Computed values

An O atom (bonded to 2 Ga and 1 Zn; 3.58 Å from the defect) at an O vacancy holding one H (charge -1; as H on metal; the missing O was bonded to 2 In and 1 Ga; nearest metals In at 1.4 Å, In at 1.8 Å, Ga at 2.3 Å, Zn at 3.4 Å and Zn at 3.4 Å) in amorphous InGaZnO_x (In/Ga/Zn molar ratio 1/3/2) was studied in r2SCAN (remark: not checked against measurements; a learned potential made the glass; metals trap two of the electrons, and in HSE06 such forms are almost never as stable as charge +1; without the cell's charged background, about 0.2 eV higher per unit of positive charge; with the core hole its sign may differ), where its initial-state contribution to the O 1s binding energy shift from the average over O atoms in the defect-free film equals 0.08 eV and its ΔE_B(O 1s, initial state) with respect to the same site in the defect-free cell equals 0.03 eV.
An O atom (bonded to 1 In, 1 Ga and 1 Zn; 2.22 Å from the defect) at an O vacancy (charge +2; the missing O was bonded to 3 In and 1 Zn; nearest metals Zn at 2.1 Å, In at 2.2 Å, In at 2.8 Å, In at 2.9 Å and Ga at 3.1 Å) in amorphous InGaZnO_x (In/Ga/Zn molar ratio 2/1/1) was studied in r2SCAN (remark: not checked against measurements; a learned potential made the glass; includes a lasting rearrangement of the glass; without the cell's charged background, about 0.2 eV higher per unit of positive charge; with the core hole its sign may differ), where its initial-state contribution to the O 1s binding energy shift from the average over O atoms in the defect-free film equals 0.16 eV and its ΔE_B(O 1s, initial state) with respect to the same site in the defect-free cell equals 0.28 eV.
An O atom (bonded to 2 In and 1 Ga; 2.55 Å from the defect) at interstitial H (charge -1; as H on metal; nearest metals Ga at 1.8 Å, In at 1.9 Å, Ga at 2.8 Å, In at 3.1 Å and In at 3.3 Å) in amorphous InGaZnO_x (In/Ga/Zn molar ratio 2/2/1) was studied in r2SCAN (remark: not checked against measurements; a learned potential made the glass; usually not the lowest form at this charge; without the cell's charged background, about 0.2 eV higher per unit of positive charge; with the core hole its sign may differ), where its initial-state contribution to the O 1s binding energy shift from the average over O atoms in the defect-free film equals -0.07 eV and its ΔE_B(O 1s, initial state) with respect to the same site in the defect-free cell equals -0.29 eV.
An O atom (bonded to 4 Zn; 3.33 Å from the defect) at interstitial H (charge -1; as H on metal; nearest metals Zn at 1.7 Å, Zn at 1.8 Å, Zn at 2.6 Å, Zn at 3.3 Å and Zn at 3.3 Å) in non-crystalline Ga-Zn oxide of metal composition Ga:Zn = 1:5 was studied in r2SCAN (remark: not checked against measurements; a learned potential made the glass; usually not the lowest form at this charge; without the cell's charged background, about 0.2 eV higher per unit of positive charge; with the core hole its sign may differ), where its initial-state contribution to the O 1s binding energy shift from the average over O atoms in the defect-free film equals 0.43 eV and its ΔE_B(O 1s, initial state) with respect to the same site in the defect-free cell equals 0.02 eV.
Within r2SCAN, an O atom (bonded to 2 Ga and 1 Zn; to 1 In, 2 Ga and 1 Zn without the defect; 3.71 Å from the defect) at interstitial H (charge -1; as a hydroxyl; nearest metals Ga at 2.3 Å, Zn at 2.3 Å, In at 2.6 Å, Ga at 2.8 Å and Ga at 3.0 Å) in amorphous InGaZnO_x (In/Ga/Zn molar ratio 1/2/1) (remark: not checked against measurements; a learned potential made the glass; it may ionize in a larger cell; metals trap two of the electrons, and in HSE06 such forms are almost never as stable as charge +1; without the cell's charged background, about 0.2 eV higher per unit of positive charge; with the core hole its sign may differ) is found to have an initial-state contribution to the O 1s binding energy shift from the average over O atoms in the defect-free film of 0.08 eV and a ΔE_B(O 1s, initial state) with respect to the same site in the defect-free cell of 0.08 eV.
Within r2SCAN, an O atom (bonded to 2 In and 1 Ga; 3.79 Å from the defect) at interstitial H (charge -1; as a hydroxyl; nearest metals In at 2.7 Å, In at 2.7 Å, Ga at 2.9 Å, In at 3.0 Å and In at 3.0 Å) in amorphous In-Ga oxide (In:Ga = 1:1) (remark: not checked against measurements; a learned potential made the glass; metals trap two of the electrons, and in HSE06 such forms are almost never as stable as charge +1; without the cell's charged background, about 0.2 eV higher per unit of positive charge; with the core hole its sign may differ) is found to have an initial-state contribution to the O 1s binding energy shift from the average over O atoms in the defect-free film of -0.46 eV and a ΔE_B(O 1s, initial state) with respect to the same site in the defect-free cell of 0.15 eV.
An O atom (bonded to 2 Ga and 1 Zn; 3.53 Å from the defect) at an O vacancy (charge 0; the missing O was bonded to 1 In and 3 Zn; nearest metals In at 1.4 Å, Zn at 1.7 Å, Zn at 2.1 Å, Zn at 2.4 Å and Ga at 3.7 Å) in amorphous InGaZnO4 (cooled at 270 K/ps) was studied in r2SCAN (remark: not checked against measurements; a learned potential made the glass; with the core hole its sign may differ), where its initial-state contribution to the O 1s binding energy shift from the average over O atoms in the defect-free film equals 0.56 eV and its ΔE_B(O 1s, initial state) with respect to the same site in the defect-free cell equals 0.34 eV.
An O atom (bonded to 2 In and 2 Zn; 2.64 Å from the defect) at an O vacancy holding two H (charge 0; as two H on metals; the missing O was bonded to 3 In and 1 Zn; nearest metals Zn at 1.9 Å, In at 2.1 Å, In at 2.2 Å, In at 2.7 Å and Zn at 3.2 Å) in non-crystalline In-Zn oxide of metal composition In:Zn = 1:1 was studied in r2SCAN (remark: not checked against measurements; a learned potential made the glass; with the core hole its sign may differ), where its initial-state contribution to the O 1s binding energy shift from the average over O atoms in the defect-free film equals -0.03 eV and its ΔE_B(O 1s, initial state) with respect to the same site in the defect-free cell equals -0.04 eV.
Within r2SCAN, an O atom (bonded to 1 In and 3 Zn; 3.35 Å from the defect) at interstitial H (charge +1; as a hydroxyl; nearest metals In at 2.3 Å, Zn at 2.5 Å, In at 2.6 Å, Zn at 3.0 Å and In at 3.1 Å) in amorphous InGaZnO_x (In/Ga/Zn molar ratio 2/1/3) (remark: not checked against measurements; a learned potential made the glass; without the cell's charged background, about 0.2 eV higher per unit of positive charge; with the core hole its sign may differ) is found to have an initial-state contribution to the O 1s binding energy shift from the average over O atoms in the defect-free film of -0.28 eV and a ΔE_B(O 1s, initial state) with respect to the same site in the defect-free cell of 0.12 eV.
An O atom (bonded to 3 In; 2.89 Å from the defect) at an O vacancy (charge 0; the missing O was bonded to 1 Ga and 2 Zn; nearest metals Ga at 1.6 Å, Zn at 1.7 Å, Zn at 1.8 Å, In at 3.0 Å and Ga at 3.4 Å) in amorphous InGaZnO_x (In/Ga/Zn molar ratio 5/1/3) was studied in r2SCAN (remark: not checked against measurements; a learned potential made the glass; with the core hole its sign may differ), where its initial-state contribution to the O 1s binding energy shift from the average over O atoms in the defect-free film equals -0.12 eV and its ΔE_B(O 1s, initial state) with respect to the same site in the defect-free cell equals 0.04 eV.
An O atom (bonded to 1 In, 1 Ga and 2 Zn; to 1 In and 3 Zn without the defect; 2.70 Å from the defect) at an O vacancy (charge +2; the missing O was bonded to 1 In, 1 Ga and 2 Zn; nearest metals Ga at 2.0 Å, Zn at 2.1 Å, Zn at 2.6 Å, In at 2.7 Å and Zn at 3.2 Å) in amorphous InGaZnO_x (In/Ga/Zn molar ratio 1/1/4) was studied in r2SCAN (remark: not checked against measurements; a learned potential made the glass; includes a lasting rearrangement of the glass; without the cell's charged background, about 0.2 eV higher per unit of positive charge; with the core hole its sign may differ), where its initial-state contribution to the O 1s binding energy shift from the average over O atoms in the defect-free film equals 0.70 eV and its ΔE_B(O 1s, initial state) with respect to the same site in the defect-free cell equals 0.74 eV.
An O atom (bonded to 4 Zn; 3.83 Å from the defect) at interstitial H (charge -1; as a hydroxyl; nearest metals Zn at 2.2 Å, Zn at 2.3 Å, Zn at 2.4 Å, Zn at 2.6 Å and In at 2.8 Å) in non-crystalline In-Zn oxide of metal composition In:Zn = 1:3 was studied in r2SCAN (remark: not checked against measurements; a learned potential made the glass; it may ionize in a larger cell; metals trap two of the electrons, and in HSE06 such forms are almost never as stable as charge +1; without the cell's charged background, about 0.2 eV higher per unit of positive charge; with the core hole its sign may differ), where its initial-state contribution to the O 1s binding energy shift from the average over O atoms in the defect-free film equals -0.06 eV and its ΔE_B(O 1s, initial state) with respect to the same site in the defect-free cell equals 0.02 eV.